formula & symmetry & case & functional & nearest-neighbour distance of S in the bulk, charge state +2 [angstrom] & Löwdin charge of S in the bulk, charge state +2 [e] \\
\hline
SiC & F-43m & S on C's site at the perfect screw dislocation, Burgers vector 1/2⟨110⟩, line along ⟨110⟩, core structure: glide set, reconstructed with a double period, one defect per 12.3 Å of line & r²SCAN & 2.18 & 0.02 \\